Computed values

Hf2PdAs4 (space group P-4m2), +2.25% shear strain between [110] and [001]
functional: sX-LDA
average DOS within approximately ±0.2 eV of the Fermi level: 0.296 states/eV per atom

Pb4MgSSe4 (space group I4/m)
functional: DFT (PBEsol)
electron band mass: 0.19 m0

Mo4Ta2C3 (space group C2/m), -2.4% (001) biaxial strain
functional: BEEF-vdW
average DOS within approximately ±0.2 eV of the Fermi level: 0.421 states/eV per atom

SnGe5Se5Te (space group P2/m)
functional: SCAN+rVV10
remark: doubtful: it includes the strain energy of another functional's geometry
formation energy from the elements: -0.18 eV/atom

B2 InRh, under uniaxial strain of +1.5% in the [111] direction, other dimensions fixed
functional: SevenNet-l3i5 (machine-learned potential)
strain-induced change in total energy: 2.399 meV/atom
uniaxial stress σ (positive in tension): 2.923 GPa

C30H18 (space group C2/c), pressurized to 8 GPa
functional: HSE06+D3
longest H bond length in the first coordination shell: 1.079 angstrom
relative volume change: -23.85 %

Zn2MgO3 (space group P-3m1), +1.6% (0001) biaxial strain
functional: HSE06 hybrid DFT
lattice parameter along the a axis: 3.059 angstrom
lattice parameter c: 14.60 angstrom
calculated density: 5.700 g/cm3
average nearest-neighbor distance: 2.139 angstrom
shortest center-to-vertex distance in the Zn coordination polyhedron: 2.151 angstrom
longest Zn bond length in the first coordination shell: 2.159 angstrom

B4As3P (space group P-43m)
functional: DFT (PBEsol)
computed band gap: 1.06 eV